Simulation summary

HSE06@PBE gives monoclinic La1 Lu1 O3 (space group C2/m, No. 12) a calculated band gap of 5.73 eV. As measured, La1 Lu1 O3 (perovskite, Pnma) has an optical gap of 5.6 eV.
DFT (LDA) predicts that 6H-SiC (space group P63mc, No. 186) has a calculated band gap of 2.03 eV. In the lab, SiC (P63mc) shows a band gap of 3.02 eV (6H).